First-principles data

rhombohedral Al2InSc2N5 (R-3m) was studied in DFT (PBE), where its average electron effective mass equals 0.41 mₑ.

monoclinic SnGe3S4 (Pm) was studied in LAK, where its average electron effective mass equals 0.27 mₑ.

Within DFT (LDA), monoclinic Ge4SSe3 (Cm) is found to have an average electron effective mass of 0.25 mₑ.

Within GFN1-xTB (tight binding), rhombohedral SnSi6Ge7 (R3) (-1.6% biaxial strain parallel to (0001)) (remark: doubtful: the gap is so narrow that the bands may be inverted) is found to have an average electron effective mass of 0.31 mₑ.

beta-V2Zn2O7 (C2/m) (+3% biaxial strain parallel to (010)) was studied in PBE+U, where its average electron effective mass equals 1.32 mₑ.

Within rev-vdW-DF2, hexagonal MoWSe4 (P-6m2) (-1% biaxial strain parallel to (0001)) is found to have an average electron effective mass of 0.49 mₑ.

Within DFT (PBEsol), monoclinic AsB3O6 (C2) (+1% [001] uniaxial strain) is found to have an average electron effective mass of 1.41 mₑ.

orthorhombic AlGa3PAs3 (Amm2) (-1.6% [010] uniaxial strain) was studied in GLLB-SC, where its average electron effective mass equals 0.08 mₑ.

Within DFT (PBEsol), AgCs2SbCl6 double perovskite (+2% (110) biaxial strain, out-of-plane dimension fixed) (remark: doubtful) is found to have an average electron effective mass of 0.35 mₑ.

Within DFT (PBEsol), triclinic LaBN2 (P-1) is found to have an average electron effective mass of 1.50 mₑ.

Within DFT (PBE), rhombohedral AlLuGa2O6 (R3) is found to have an average electron effective mass of 0.30 mₑ.

rhombohedral Zn4MgS3Se2 (R3m) (-2.4% biaxial strain parallel to (0001)) was studied in rSCAN, where its average electron effective mass equals 0.19 mₑ.

HfZr3O8 (P-4m2) (+1.6% biaxial strain in the (001) plane) was studied in revPBE, where its average electron effective mass equals 0.85 mₑ.

monoclinic Si5GeN8 (Pm) was studied in DFT (r2SCAN), where its average electron effective mass equals 0.45 mₑ.

Within DFT (PBE), orthorhombic AgK2Sb (Cmcm) is found to have an average electron effective mass of 0.42 mₑ.

AlIn3O6 (R-3) was studied in LAK, where its average electron effective mass equals 0.25 mₑ.

A nanosheet of MoWS4 (under an in-plane biaxial strain of +0.5%) was studied in DFT (r2SCAN), where its average electron effective mass equals 0.36 mₑ.

Sr3SiSe (P3m1) was studied in DFT (PBEsol), where its average electron effective mass equals 0.34 mₑ.

Al4SnO8 (C2/m) (+0.75% biaxial strain in the (001) plane) was studied in DFT (PBEsol), where its average electron effective mass equals 0.40 mₑ.

Within DFT (PBEsol), monoclinic SnSiO4 (P2) is found to have an average electron effective mass of 0.46 mₑ.

monoclinic ZnMgO2 (Cm) (+3% [010] uniaxial strain) was studied in DFT (PBE), where its average electron effective mass equals 0.26 mₑ.

SnGe7Se8 (Cm) (+2.4% biaxial strain in the (001) plane) was studied in rVV10, where its average electron effective mass equals 0.25 mₑ.

Experiment gives GaP0.25As0.75 (alloy, F-43m) an electron mass of 0.15 m_e (5.7e+18 carriers per cm³, 300 K, n-type, reflectivity and Faraday rotation). trigonal Ga4PAs3 (P3m1) (pressure: 4.5 GPa) was studied in DFT (PBE), where its average electron effective mass equals 0.14 mₑ.

Within optB88-vdW, tetragonal LiH2N (P4_2/ncm) is found to have an average electron effective mass of 0.51 mₑ.

Within DFT (LDA), cubic GaRbO2 (Fd-3m) is found to have an average electron effective mass of 0.30 mₑ.

Within DFT (LDA), GeC3O8 (C2) is found to have an average electron effective mass of 0.91 mₑ.

trigonal Se (P3_121) was studied in DFT (LDA) (remark: doubtful: the gap is so narrow that the bands may be inverted), where its average electron effective mass equals 0.05 mₑ.

orthorhombic HfLaNO2 (Pmma) (at the lattice parameters of LaTiNO2) was studied in DFT (PBE), where its average electron effective mass equals 0.51 mₑ.

Experiment gives unstrained InP (F-43m) an electron mass of 0.08 m_e (300 K). cubic InP (F-43m) (-2% biaxial strain parallel to (001)) was studied in DFT (PBE), where its average electron effective mass equals 0.04 mₑ.

Within DFT (r2SCAN), rock-salt SrSe (Fm-3m) is found to have an average electron effective mass of 0.39 mₑ.

zincospiroffite (Zn2Te3O8) was studied in DFT (r2SCAN) (remark: doubtful), where its average electron effective mass equals 1.94 mₑ.

InGaAl2Sb4 (Pmm2) (at 2 GPa) was studied in DFT (PBE), where its average electron effective mass equals 0.12 mₑ.